Computed values

| crystal | space group | case | functional | remark | result |
|---|---|---|---|---|---|
| Sc3AuIn2 | P4/mmm | Ga substituting for In, 1 in 8 | PBEsol | - | substitutional energy -0.19 eV |
| Ca2PtSi | R3m, No. 160 | Al dopant on a Pt site (Al_Pt), site fraction 1/7 | r2SCAN | - | average DOS within approximately ±0.4 eV of the Fermi level 0.597 states/eV per atom |
| BaYBi | I4/mmm, No. 139 | (100) face, 4.9 Å thin film | LDA | doubtful: it includes the strain energy of another functional's geometry | E_surf 0.91 J/m² |
| perovskite calcium metaplumbate | - | (001) face, 11.3 Å thin film | MS0 | - | calculated bandgap 0.90 eV |
| DyAgSn | P63mc, No. 186 | (10-10) face, 4.1 Å thin film | LDA+U+SOC | - | total magnetic moment per atom 1.75 Bohr magnetons per atom |
| Pd3V2S8 | P-3m1, No. 164 | - | rVV10 | - | CBM effective mass 0.94 m_0 |
| BeP2 | P41212 | - | r2SCAN | - | a-axis length 4.800 Å; c-axis lattice parameter 17.11 Å |
| Pd3In | Pm-3m, No. 221 | - | vdW-DF-C09 | - | average DOS within approximately ±0.2 eV of the Fermi level 0.803 states/eV per atom; ⟨vF⟩ 3.499 10⁵ m/s |
| Ba2Sr3Ca4 | C2/m, No. 12 | (100) face, 8.3 Å thin film | r2SCAN | - | work function φ 2.56 eV |
| In4NAs3 | Amm2, No. 38 | Ge dopant on an As site (Ge_As) (site 1 of 2), site fraction 1/12 | r2SCAN | - | average DOS within approximately ±0.4 eV of the Fermi level 0.199 states/eV per atom |
| AgZnGaTe3 | Cm, No. 8 | (010) face, 4.3 Å thin film | HSE12 | doubtful: it includes the strain energy of another functional's geometry | E_surf 0.19 J/m² |
| Mg2IrZn2 | C2/c | In substituting for Zn, 1 in 12 | HSEsol | - | average DOS within approximately ±0.4 eV of the Fermi level 0.283 states/eV per atom |
| TiVAl2 | I4/mmm, No. 139 | (100) face, 7.7 Å thin film | r2SCAN | - | work function φ 4.23 eV |
| ullmannite-type IrSbSe | - | (001) face, 12.4 Å thin film | SCAN | doubtful: it includes the strain energy of another functional's geometry | E_surf 1.26 J/m² |
| Ti3Te | - | (111) film, about 7 Å thick | PBEsol | - | average DOS within approximately ±0.2 eV of the Fermi level 1.433 states/eV per atom |
| CuIn2Se3Cl | P1 | neutral In vacancy (site 2 of 2), 35-atom cell | HSE06 | doubtful | calculated widest gap in the density of states around EF 1.099 eV |